Calculated properties

r2SCAN predicts that WC (space group P-6m2) (WC-type, uniaxial compression along [10-10], other stress components relaxed) has a bond distance r_W–C (bond stretched most by the load, compressive strain 10%) of 2.202 angstrom, a bond distance r_W–C (bond stretched most by the load, compressive strain 12%) of 2.206 angstrom and a bond distance r_W–C (bond stretched most by the load, compressive strain 14%) of 2.213 angstrom.